gaseous Ge(NMe2), name: (dimethylamido)germanium by CCSD(T)//ωB97X-D3(BJ) (remark: not checked against measurements) -> VIE 6.51 eV, adiabatic IP 6.44 eV, vertical electron affinity (VEA) 0.11 eV